Simulation summary

interstitial N in the Mo(111) subsurface, nitrogen overlayer of 9.7 atoms/nm² (5 per cell), most loosely bound atom at its most stable interstitial site 2.15–4.3 Å deep, others left adsorbed by RPBE on rescaled rev-vdW-DF2 geometries (remark: the same calculation in rev-vdW-DF2 missed its lab check on pure metals; the layer reconstructs the surface, and other reconstructions may be lower) → energy relative to N on the surface 1.31 eV
AlN in the P63mc structure containing 6.7×10²⁰ selenium impurities per cubic centimeter on 1.39% of the nitrogen lattice positions, dopants neutral and periodically arranged, cell fixed at undoped r2SCAN, Wyckoff site symmetry m, no SOC by LAK on r2SCAN geometries (remark: not checked against measurements) → magnetic moment per dopant 1 μB, magnetic moment on Se 0.00 μB, magnetic moment on Se's neighbors 0.13 μB
m-zirconium oxide, defect pair of Ti replacing Zr and C replacing O, charge -2, on the O site with 4 Zr at 2.15 to 2.27 Å, atom: Ti with 1 C at 1.90 Å and 6 O at 1.98 to 2.56 Å, part of the defect by r2SCAN ΔSCF (remark: such values missed their lab check, which had only other elements) → core-level Ti 2p binding-energy shift (relative to Ti on Zr's site at charge 0) -2.12 eV, initial-state part of the Ti 2p shift (relative to Ti on Zr's site at charge 0) -1.87 eV, final-state (screening) part of the Ti 2p shift (relative to Ti on Zr's site at charge 0) -0.25 eV
amorphous InGaZnO4 with an amorphous SiO2 overlayer, O atom (bonded to 2 Zn at 1.94 to 2.06 Å, 1 Ga at 1.97 Å and 1 In at 2.14 Å; 2.8 Å from the defect's centre; 3.4 Å into the amorphous InGaZnO4 from the interface) at an O vacancy with added N (charge -1; 0.9 Å into the amorphous InGaZnO4 from the interface) in a stack by PBEsol ΔSCF on HSE06 geometries (remark: atoms' shifts narrowly missed their lab check; one small model of the interface) → core-level O 1s binding-energy shift (relative to the same atom without the defect) -0.51 eV, initial-state part of the O 1s shift (relative to the same atom without the defect) -0.48 eV, final-state (screening) part of the O 1s shift (relative to the same atom without the defect) -0.03 eV